Computed values

| formula | symmetry | theory | lowest optical phonon at the zone centre (negative if imaginary) [cm⁻¹] |
|---|---|---|---|
| hexagonal InCuTi | P63/mmc, #194 | SevenNet-l3i5 (machine-learned potential) | 60.79 |